trivalent silicon defect bonded to three oxygen atoms near the SiO$_2$/Si(001) interface in model 2, 2.6 Å into the amorphous SiO2 from interface 1, total charge 0, reaction: Si• + NH3 → Si-NH2 + H by RPBE (remark: one path at one site in one model; the released atom ends up bonded, not free; an end point may not be fully relaxed; a higher saddle may be missing; more than one step, with one saddle converged; not checked against measurements) -> forward activation energy 0.72 eV
F-doped amorphous In-Zn-O (one F_O, In:Zn = 5:1), O site, originally CN = 3 with r(O–In) = 2.04, 2.11, 2.15 Å, E$_C$ − E$_F$ = 0, w.r.t. ½F$_2$ and ½O$_2$ by DD-PBE0 (remark: a learned potential made the glass; not checked against measurements; one site in one model) -> E$_f$ (q = +1) -1.47 eV
Sb-substituted 4H-SiC (P63mc, 2.08% of Si atoms replaced, dopant density 1.0×10²¹ cm⁻³), neutral dopants periodically arranged on hexagonal sites (4 C neighbors, symmetry 3m), undoped lattice constants from r2SCAN, SOC omitted by TASK on r2SCAN geometries (remark: the same calculation in HSE06 missed its lab check; another form is close in energy, and other methods may prefer it) -> Drude effective mass of the dopant-free host with as many conduction electrons, modelled with rigid bands 0.416 m₀, unscreened plasma frequency ħω_p (rigid-band model of the undoped host, same electron density) 1.83 eV
tetragonal (P42/nmc) ZrO$_2$:Gd with Gd at a cation-site fraction of 6.25% and compensating V_O at an O-site fraction of 1.56%, ε$_{xx}$ = ε$_{yy}$ = -3% referred to the polar phase's (001) plane, this phase's own lowest-energy orientation, one SQS realization, Zr$_{30}$Gd$_2$O$_{63}$ by DFT-PBEsol (remark: the same calculation in r2SCAN+rVV10 missed its lab check) -> direction-averaged clamped-strain static permittivity 36.0, out-of-plane static permittivity at constant strain, with the four-fold axis perpendicular to the film 22.1, smallest principal component of the clamped static dielectric tensor 22.1, intermediate principal static dielectric constant (strain-clamped) 42.2, largest eigenvalue of the static dielectric tensor at fixed strain 43.8
an isolated pair of neutral Ne and Zr atoms, lowest electronic state found, relative to the separate atoms by scalar-relativistic r2SCAN (remark: not checked against measurements; r2SCAN's free Zr atom has a configuration that isn't the lowest in CCSD(T)) -> potential energy of interaction with the atoms 0.8 Å apart 162.1 eV, potential energy of interaction with the atoms 0.9 Å apart 102.1 eV, potential energy of interaction with the atoms 1 Å apart 66.84 eV, potential energy of interaction with the atoms 1.1 Å apart 44.60 eV, potential energy of interaction with the atoms 1.2 Å apart 29.85 eV, potential energy of interaction with the atoms 1.3 Å apart 19.86 eV
amorphous Ga-Zn mixed oxide with a molar Ga-to-Zn ratio of 1:1, O atom (neighbours Ga at 1.84 Å (which has 4 O), Ga at 1.86 Å (3 O), Zn at 2.02 Å (4 O); 3.1 Å from the defect) at an O vacancy (charge +1; the missing O was bonded to 2 Ga and 1 Zn; nearest metals Ga at 1.7 Å, Ga at 2.9 Å, Zn at 3.0 Å, Ga at 3.0 Å and Ga at 3.7 Å) by DFT (r2SCAN) (remark: not checked against measurements; a learned potential made the glass; this form is never the stable one in HSE06) -> ¹⁷O isotropic hfcc -74.6 MHz, oxygen-17 principal hyperfine parameter A of smallest magnitude -63.8 MHz, ¹⁷O hyperfine tensor eigenvalue of second-largest magnitude -64.2 MHz, largest-magnitude principal value of the ¹⁷O hyperfine tensor -95.8 MHz
the gas-phase ion-pair formation e⁻ + GeHFCl2 → GeHFCl⁺ + Cl⁻ + e⁻ by B2GP-PLYP-D3(BJ)//ωB97X-D3(BJ) (remark: not checked against measurements) -> thermodynamic threshold energy at 0 K 8.99 eV
zircon-type hafnium orthosilicate, lanthanum at the hafnium position (La$_{\mathrm{Hf}}$), energetically preferred configuration in each charge state by HSEsol (remark: not checked against measurements) -> defect relaxation volume for q = 0 17.8 Å3
a-InGaZnO$_4$ (low density, 5.53 g/cc), O atom (bonded to 1 In and 2 Zn at 1.84 to 2.11 Å), melt-quench model no. 3, without defects by r2SCAN with semicore states (remark: such values missed their lab check; a learned potential made the glass) -> ¹⁷O NMR quadrupolar coupling parameter C_Q 4.27 MHz
splitting of surface-bound CH$_3$OH into surface-bound CH$_3$O and H on the ruthenium (0001) surface already carrying 1.3 ethylcyclopentadienyl ligands per square nanometer, slab cell with a surface area of 1.59 nm² by RPBE//rev-vdW-DF2 (remark: the clean surface's cell may differ in width) -> transition-state energy relative to that on the clean surface, both referenced to the gas phase 0.12 eV
a-In$_2$O$_3$, O atom (bonded to 4 In at 2.07 to 2.31 Å), melt-quench model no. 2, without defects by LAK on r2SCAN geometries (remark: such values missed their lab check; a learned potential made the glass) -> ¹⁷O NMR quadrupolar coupling parameter C_Q -2.59 MHz
In(EtCp) adsorbed on hydroxylated α-Al2O3(0001), with 15.3 bridging OH per nm², coverage 0.73 per nm², intact by rev-vdW-DF2//r2SCAN+rVV10 (remark: not checked against measurements) -> E$_{slab}$+ads − E$_{slab}$ − E$_{ads}$,free -0.61 eV
beta-Si3N4 (P63/m), Ge on Si's site next to a vacancy of N, charge 0, spin 1/2, on the N site with 3 Si at a mean 1.73 Å, about Cs symmetry, nucleus: N with 3 Si at 1.71 to 1.72 Å, 4.69 Å from the atom with the most spin by PBEsol on HSE06 geometries -> ¹⁴N isotropic hyperfine coupling constant 21.5 MHz, ¹⁴N anisotropic hyperfine constant b (A∥ = a + 2b) 4.08 MHz, ¹⁴N nuclear quadrupole coupling constant -1.91 MHz, net unpaired spin inside the atomic Voronoi polyhedron 0.082 electrons
OH-terminated a-SiO$_2$, 4.1 OH/nm², etch step (*O)3Si(OH) + H2O(g) → (*O)2Si(OH)2 + *OH (H2O breaking the Si-O back bond), four-coordinate silicon site, initial bond distances to oxygen 1.60, 1.63, 1.64 and 1.64 Å, 1.45 nm² cell by r2SCAN+rVV10 (remark: one patch of a glass that a learned potential made; one site of one small amorphous model; the surface is metastable, as it has a lower form) -> interatomic Si-O distance in the activated complex (bond made by the reaction) 1.81 Å, interatomic O-H distance in the activated complex (bond made by the reaction) 1.33 Å, oxygen-hydrogen distance in the transition-state geometry, for the bond that breaks 1.11 Å, silicon-oxygen distance in the transition-state geometry, for the bond that breaks 2.08 Å, lower bound on the imaginary frequency of the transition state 608 cm-1
CF$_2$CHCF$_2$⁻ + F fragmentation pathway of electron attachment to an isolated CF$_3$CH=CF$_2$ molecule, parent molecule: 1,1,3,3,3-pentafluoropropene by PBE0-D3(BJ)//ωB97X-D3(BJ) (remark: not checked against measurements) -> thermodynamic threshold energy at 0 K 4.08 eV
Ga–O bond cleavage by F⁻ in the gallium silicate cluster model Ga(OH)$_2$(H$_2$O)-OSi(OH)$_3$ in aqueous solution, 3 additional explicit water molecules, 1 M etchant, pathway in which the metal first binds the incoming group by PBE0-D3(BJ)/SMD//B3LYP-D4 (remark: this method missed its lab check; the change with temperature is unreliable; the metal has fewer neighbors than in many solids, so may react far more easily than its film; the metal may hold too few waters; ωB97M-V's barriers on metals are below measured ones; forms with a further bridge, which can be much lower, were left out) -> log₁₀(k$_{TST}$/s⁻¹) per bond (80 °C, [etchant] = 1 M) 4.6
Cu replacing Ru at the coincidence heterointerface of RuAl(110) and the N-terminated (111) face of TiN, one solute atom per 1.64 nm², with TiN strained 1.7% and -1.2% to fit a 13:21 surface-cell match at 11.3° rotation by RPBE (remark: the same calculation in r2SCAN missed its lab check; an idealized interface, with no sites tried inside the TiN) -> Rice-Wang embrittlement energy per solute atom, signed negative for embrittlers and positive for cohesion enhancers, solute ending up on the TiN fracture surface 0.86 eV
clean W(110), reaction Si(OH)(OtBu)3 → Si(OH)(OtBu)2* + OtBu* (Si(OH)(OtBu)3 = tris(tert-butoxy)(hydroxy)silane), lateral cell area 1.13 nm², under 10 Pa of gas by transition-state theory on r2SCAN+rVV10 (remark: this method missed its lab check on sticking probabilities; crowded by its periodic images; with estimated vibrations) -> lg(k$_{rev}$/s⁻¹), T = 250 °C -1.6, log10 of the reaction probability at 250 °C 0.0
exchange reaction MoO$_2$Cl$_2$(g) + BH$_3$(g) → MoH(O)$_2$Cl(g) + BH$_2$Cl(g) by collision-limit rate theory on CCSD(T)//ωB97X-D3(BJ) (remark: not checked against measurements; no saddle was found, and the real rate may be far lower; a second search found a slower path, over a saddle) -> log10 k$_∞$ at 100 °C (upper limit, k$_∞$ in cm³ molecule⁻¹ s⁻¹) -12.6, log10 k$_∞$ at 200 °C (upper limit, k$_∞$ in cm³ molecule⁻¹ s⁻¹) -11.6, log10 k$_∞$ at 300 °C (upper limit, k$_∞$ in cm³ molecule⁻¹ s⁻¹) -11.0, log10 k$_∞$ at 400 °C (upper limit, k$_∞$ in cm³ molecule⁻¹ s⁻¹) -10.5
Y5Ru2 (C2/c), r2SCAN structure, axes b < c < a by LAK + Boltzmann transport with a constant mean free path (remark: the same calculation in r2SCAN missed its lab check) -> direction-averaged ordinary low-field Hall coefficient R$_H$ at 295 K (negative for electrons) -6.46 ×10⁻¹⁰ m³/C
wet-etch step in which aqueous OH⁻ and N(CH$_3$)$_4$⁺ together break the Si-O bond of the SiO$_2$ model SiF$_3$-OSi(OH)$_3$, 3 extra explicit H2O, [preassociated etchant] = 1 M, associative alternative to the lowest-energy path found by LC-ωPBE-D3(BJ)/SMD//B3LYP-D4 (remark: this method missed its lab check) -> Δ‡G at 25 °C (greatest increase from the reactants or any preceding local minimum) 67.2 kJ/mol
bilayer 1T-SnS$_2$ with antiparallel AbC–CbA stacking order, under +2% biaxial strain, stacking listed bottom to top, anions in uppercase by HSE06-D3(BJ) on r2SCAN+rVV10 geometries (remark: not checked against measurements; sensitive to the layer spacing, which this method didn't relax) -> relative energy ΔE (reference: AbC AcB stacking) 120.43 meV per unit cell
HfSi (Pnma), 0.2 at.% excess Si by PBEsol + transition-state theory with r2SCAN vibrations (remark: the same calculation in r2SCAN missed its lab check on diffusion in compounds; a lower path may exist) -> local Arrhenius slope −k$_B$ ∂ln D/∂(1/T) at 300 °C for net-transport, non-tracer D of whole formula units along c 4.73 eV, log10[D$_f$.u. (cm² s⁻¹)] for net mass transport, not tracer diffusion, at 100 °C, ∥ c -64.9, log10[D$_f$.u. (cm² s⁻¹)] for net mass transport, not tracer diffusion, at 300 °C, ∥ c -42.6, log10[D$_f$.u. (cm² s⁻¹)] for net mass transport, not tracer diffusion, at 400 °C, ∥ c -36.4
a-InGaZnO (In:Ga:Zn = 1:3:2), Zn atom (bonded to 5 O; 2.71 Å from the defect) at interstitial H (charge -1; as H on metal; nearest metals Zn at 1.6 Å, Ga at 2.2 Å, Zn at 2.7 Å, Ga at 2.9 Å and In at 3.0 Å) by DFT (r2SCAN) (remark: such values missed their lab check; a learned potential made the glass; usually not the lowest form at this charge) -> ⁶⁷Zn C_Q 22.1 MHz, quadrupole asymmetry parameter η 0.75